DFT results

| formula | space group | case | functional | result |
|---|---|---|---|---|
| Cu2ZnHfS4 | I-42m | - | SevenNet-0 (machine-learned potential) | B_0 69 GPa |
| Ta2AlC MAX phase | - | - | GGA-PBEsol | lowest optical-branch frequency at the BZ center (negative for an imaginary mode) 64.29 cm^-1 |
| BaSrBiAsO6 | R3 | - | DFT-LDA | formation enthalpy -2.34 eV per atom |
| Y4In3GaSe2 | Pm | - | r²SCAN | calculated density 6.138 g/cc; average nearest-neighbour interatomic distance 2.830 Å; cell length a 7.531 Å; unit-cell parameter b 4.339 Å; unit cell dimension c 8.080 Å; β (conventional cell) 108.1 ° |
| Ni5Al | Cmmm | -3% uniaxial strain along [001] | r²SCAN | lowest optical-branch frequency at the BZ center (negative for an imaginary mode) 175.8 cm^-1 |
| TlInCd2F4Cl2 | I4mm | at 2 GPa | GW (G0W0 from HSE06) | calculated min. direct gap 4.816 eV |
| NbPd2Al | P4/mmm | - | AM05 | volume 14.8 Å³ per atom |
| rock-salt GaTe | Fm-3m | - | HSE | electronic DOS in a window of about ±0.2 eV centered on the Fermi energy 0.361 states/eV per atom; average Fermi velocity 12.52 10⁵ m/s |